Computed values

Formula	Symmetry	System	Functional	Remark	Calculated bandgap energy [eV]	experiment
tetragonal PoCl₂	P4/mmm	started as P4/mmm	hybrid DFT (HSE06)	-	0.0	-
trigonal SnHg₄S₅	P3m1	-	hybrid DFT (HSE06)	doubtful	0.3	-
HfTaSe3Te	Pm	-	hybrid DFT (HSE06)	-	0.0	-
monoclinic CuSnO₂	C2/m	-	HSE06+D3(BJ)	-	2.0	-
IrSe2	Pa-3	-	HSE12+SOC	-	0.0	IrSe2 (Pnma): optical gap 1.0 eV (300 K, direct, approximate)
monoclinic RbTiSe₂	C2/c	-	hybrid DFT (HSE06)	-	1.9	-
hexagonal CuAg₆Bi₂	P-62m	on the lattice of CuAg6Sb2	SG4	-	0.0	-
rhombohedral ScAuTe₂	R-3m	on the lattice of ScInTe2	DFT (r2SCAN)	-	0.0	-
tetragonal Ge₂ZrSnO₆	P4/mmm	-	DD-PBE0	-	2.3	-
rhombohedral lead zirconate	R-3	-	hybrid DFT (HSE06)	doubtful: it relaxed to a cell whose proportions differ from the given one's by over 8%	4.0	-
GaVSe4	P21212	-	DFT (r2SCAN)	-	0.0	-
diamond (carbon)	-	-	HSE06@PBE	-	5.3	band gap 5.48 eV (diamond, 298 K)
FeB-type titanium monoboride	-	+2.4% biaxial strain in the (010) plane	DFT (r2SCAN)	-	0.0	unstrained TiB (Pnma): band gap 0 eV (a metal, no gap)
tetragonal Au₅Zn₃	P4/mmm	+1.5% biaxial strain in the (001) plane, other dimensions held	DFT (PBEsol)	-	0.0	-
trigonal HfZr₃Sb₂P₂	P3m1	-	DFT (PBEsol)	-	0.0	-
monoclinic Li₂CrBr₄	C2/m	on the lattice of Li2CrCl4	hybrid DFT (HSE06)	-	2.6	-